1. surface reaction NH3* → NH2* + H* on the (211) face of rhodium at an initial methylcyclopentadienyl (MeCp) coverage of 1.7 nm⁻², periodic surface cell of 1.78 square nanometres: r2SCAN+rVV10//rev-vdW-DF2 (remark: the same calculation in rev-vdW-DF2 missed its lab check on clean surfaces' barriers; the layer has a lower arrangement that the search missed; any barrier to entering the layer is left out; the slab's lower magnetic state isn't used) energy of the transition state relative to the gas-phase reactant -0.17 eV
2. reaction Ir(cod)(Cp)* → Ir(cyclo[CCHCHCHCH])(cod)* + H* on Ir(211) precovered with 7.7 NH per nm², 1.82 nm² cell, cod: 1,5-cyclooctadiene: optB88-vdW//rev-vdW-DF2 (remark: the same calculation in rev-vdW-DF2 missed its lab check on clean surfaces' barriers; any barrier to entering the layer is left out) energy of the transition state relative to the gas-phase reactant -0.25 eV
3. the reaction Ru(dmbd)(CO)3* → Ru(dmbd)(CO)2* + CO* on Al-terminated RuAl(100) precovered with 14.9 Al per nm², 1.61 nm² cell, dmbd: 2,3-dimethylbutadiene: r2SCAN+rVV10//rev-vdW-DF2 (remark: the same calculation in rev-vdW-DF2 missed its lab check on clean surfaces' barriers; the saddle has no imaginary mode on a rigid slab; the surface itself rearranges; the layer is metastable; the saddle is mainly another motion than the bond's breaking) energy of the transition state relative to the gas-phase reactant -1.67 eV, energy of the transition state less that on the clean surface, both relative to the gas -1.18 eV
4. decomposition of SiHCl3* to SiHCl2* + Cl* over silicon-terminated tetragonal WSi2(112) with preadsorbed bromine (6.4 atoms/nm²), periodic surface cell of 1.24 square nanometres: optB88-vdW//rev-vdW-DF2 (remark: the same calculation in rev-vdW-DF2 missed its lab check on clean surfaces' barriers; the layer has a lower arrangement that the search missed; the barrier may be too high, as the path starts above the reactants' lowest state; the surface itself rearranges; the layer rearranges into a higher form than its reference, and a lower one may exist) energy of the transition state relative to the gas-phase reactant 1.55 eV, energy of the transition state less that on the clean surface, both relative to the gas 1.49 eV
5. elementary step Ru(acac)3* → Ru(CH3C(O)CHC(CH2)O)(acac)2* + H* on Ru(10-15) with 5.9 CO nm⁻² preadsorbed, 1.69 nm² cell, acac: acetylacetonate: optB88-vdW//rev-vdW-DF2 (remark: the same calculation in rev-vdW-DF2 missed its lab check on clean surfaces' barriers; any barrier to entering the layer is left out) energy of the transition state relative to the gas-phase reactant -4.05 eV
6. the reaction Co(acac)2* → Co(CH3C(O)CHC(CH2)O)(acac)* + H* on Co/Si-terminated CoSi(100) precovered with 6.4 Cl per nm², 1.56 nm² cell, acac: acetylacetonate: rev-vdW-DF2 (remark: this method missed its lab check on clean surfaces' barriers; any barrier to entering the layer is left out) energy of the transition state relative to the gas-phase reactant 0.20 eV
7. reaction Ni(EtCp)2* → Ni(cyclo[C(CHCH3)CHCHCHCH])(EtCp)* + H* on Ni/Si-terminated NiSi(111) precovered with 7.8 Ni per nm², periodic surface cell of 1.54 square nanometres: r2SCAN+rVV10//rev-vdW-DF2 (remark: the same calculation in rev-vdW-DF2 missed its lab check on clean surfaces' barriers) energy of the transition state relative to the gas-phase reactant -1.55 eV
8. decomposition of surface-bound (CH3)3CNH2 to surface-bound (CH3)3CNH and H on Mo(110) with 5.3 coadsorbed Br atoms per nm², periodic surface cell of 1.12 square nanometres: optB88-vdW//rev-vdW-DF2 (remark: the same calculation in rev-vdW-DF2 missed its lab check on clean surfaces' barriers; the layer rearranges into a higher form than its reference, and a lower one may exist; any barrier to entering the layer is left out) energy of the transition state relative to the gas-phase reactant 0.06 eV